First-principles data

[r²SCAN] H-decorated V_N near the interface between Si3N4 and the polar GaN surfaces, a-Si3N4/GaN(0001) Ga-face, interface 1, 1.5 Å into the a-Si3N4 (remark: one site in one model; the passivant doesn't stay bonded at the defect; the defect moves or rebonds away from this site; this method missed its lab check): N-H bond length (charge state 0) = 1.028 Å, harmonic N-H stretch wavenumber (charge state 0) = 3188 cm-1, anharmonic N-H stretch wavenumber (charge state 0) = 2945 cm-1, harmonic N-D stretch wavenumber (charge state 0) = 2330 cm-1, anharmonic N-D stretch wavenumber (charge state 0) = 2201 cm-1
[harmonic transition-state theory on optB88-vdW//rev-vdW-DF2] step H2O* → OH* + H* on DMPD-precovered Ru(10-15) (1.2 DMPD/nm²), 1.69 nm² cell, dmpd: 2,4-dimethylpentadienyl (remark: the same calculation in rev-vdW-DF2 missed its lab check on clean surfaces' barriers): log10 of the forward rate constant in s⁻¹ (200 °C) = 7.9, log10 of the forward rate constant in s⁻¹ (300 °C) = 8.7, log10 of the forward rate constant in s⁻¹ (400 °C) = 9.3, log10 of the backward rate constant in s⁻¹ (300 °C, per site at unit coverages) = 1.3